Computed values

formula, symmetry, functional, result
Ni2ZrAl, P6_3/mmc, r2SCAN, magnetic moment per atom 0.0 μB/atom
Li2BaMg2Si2, R-3m, PBE, elastic shear modulus 31 GPa; Young's modulus of elasticity 75 GPa